Q: What does PBEsol ΔSCF on r2SCAN+rVV10 geometries give for a C atom (in C11H24HfN3; bonded to 3 H and N; C-N 1.46 Å; one of 4 alike) of reacted HfCp(NMe2)3 (turned into C11H24HfN3 (with H from the slab, on Hf and O)) on hydroxylated (001) face of monoclinic-phase HfO₂ bearing 7.6 bridging OH groups per square nanometer (adsorbate coverage of 0.95 per nm²) (remark: its lab check passed, but had no case like this; other products may be lower)?
A: The C 1s core ionization energy (relative to the vacuum level of the surface with no adsorbate, calibrated using one experimental peak) is 290.89 eV.

Q: What does PBEsol ΔSCF on r2SCAN+rVV10 geometries give for a C atom (bonded to 3 H and N; C-N 1.49 Å) of intact adsorbed Zr(NEtMe)4 on bare β-Si₃N₄ (0001) surface (adsorbate coverage of 0.67 per nm²) (remark: its lab check passed, but had no case like this; the surface is metastable, as it has a lower form; partly dissociated, with a bond stretched by over 18%)?
A: The C 1s core ionization energy (relative to the vacuum level of the surface with no adsorbate, calibrated using one experimental peak) is 290.43 eV.

Q: What does PBEsol ΔSCF on r2SCAN+rVV10 geometries give for a C atom (in C2H6OSSb; bonded to 3 H and C) of the adsorbed product of the step O-Sb(OEt)2* + H2S → O-Sb(OEt)(SH)* + EtOH (earlier: Sb(OEt)3 binds at O-H and loses OEt as EtOH) on SiO₂(101) (α-cristobalite, single SiOH: 4.9 nm⁻²) (adsorbate coverage of 0.61 per nm²) (remark: its lab check passed, but had no case like this; the product may have lower forms; less sure, as electrons probably drifted into a level that the hole pulls down)?
A: The C 1s core ionization energy (relative to the vacuum level of the surface with no adsorbate, calibrated using one experimental peak) is 290.31 eV.